Crystal	Symmetry	Case	Functional	Calculated band gap E<sub>g</sub> [eV]
CdZnAsI	R3m, No. 160	-3% (0001) biaxial strain	PBE+D3(BJ)	0.00